First-principles data

## Y2NiAg (space group Amm2)
r2SCAN results
d_max from Y to its first coordination shell: 3.026 Å

## strontium digermanide (SrGe2) (space group No. 166)
PBEsol results
incompressibility: 51 GPa